DFT results

According to LDA, ordered In0.875Al0.125 [P-6m2] has a density of states within about 0.2 eV of the Fermi level of 0.439 states/eV per atom.
According to WC+SOC, Ti2NbPt [Fm-3m] has a calculated band gap of 0.00 eV.
According to GGA-PBEsol, La2Ir2Cu [Immm] has a density of states within about 0.2 eV of the Fermi level of 0.630 states/eV per atom, a shear modulus (Hill average) of 26.02 GPa, a Young's modulus (Hill average) of 72.76 GPa, a Drude plasma energy (mean over directions) of 4.181 eV, a resistivity times mean free path, ρλ (mean over directions) of 14.23 10⁻¹⁶ Ω m² and a Poisson's ratio (Hill average) of 0.398.
According to WC, Ti3AuZn2 [P4mm] has a calculated band gap of 0.00 eV.
According to N12, CsRbSc2O4 [P-6m2] has a mean electron effective mass of 0.50 m_e.
According to PET-OMat-S (machine-learned potential), SrCa2Tl2As4 [C2/m] has a bulk modulus of 32 GPa.
According to SevenNet-0+D3(BJ) (machine-learned potential), K2ScSbTe4 [P2/m] has a volume of 33.0 Å³/atom.
At the HSE06 level, Sr2AuAs [Fm-3m] (remark: without LO-TO splitting) shows a highest zone-center phonon frequency of 125 cm-1.